optB88-vdW run on LiAgCl2 (space group R-3m), +1.6% uniaxial strain along [1-100] (remark: without LO-TO splitting) finished: top zone-centre optical mode = 288 cm^-1
SCAN run on Pb2ZrTiO6 (space group P4mm) finished: calculated minimum direct band gap = 3.200 eV
Tersoff (force field) run on 2H-SiC (space group P63mc) finished: total energy with respect to the Cm structure = -638.2 meV atom⁻¹
GLLB-SC run on sphalerite-type cadmium telluride, uniaxial [110] strain of +2.4% finished: reciprocal of the direction-averaged inverse hole effective mass = 0.199 m₀; vs measured: unstrained CdTe (zincblende, F-43m): hole mass = 0.63 m_e (300 K)
PBE run on In4AlGaSb6 (space group P3m1), -2.4% biaxial strain in the (0001) plane finished: lattice parameter a = 4.494 Å, c lattice constant = 45.57 Å, crystal density = 5.362 g/cm^3, average nearest-neighbor distance = 2.755 Å, minimum first-shell coordination distance d_min of Ga = 2.692 Å, longest Ga–neighbour distance in the first coordination sphere = 2.729 Å
PET-OMat-S (machine-learned potential) run on Sc₃LaN (space group Pm3̄m) finished: isotropic shear modulus μ (Hill approximation) = 18.05 GPa, Hill-averaged Young's modulus = 49.51 GPa, elastic stiffness constant C11 = 72.85 GPa, elastic stiffness constant C12 = 60.24 GPa, elastic stiffness constant C44 = 35.23 GPa
TASK run on ordered Hg₀.₅Zn₀.₅S (space group P6₃mc) finished: conduction-band effective mass = 0.16 m₀
PET-OMat-S (machine-learned potential) run on CoAu₂Cu (space group C2/m) finished: lowest Γ-point phonon frequency excluding acoustic modes (imaginary reported as negative) = 82.53 cm^-1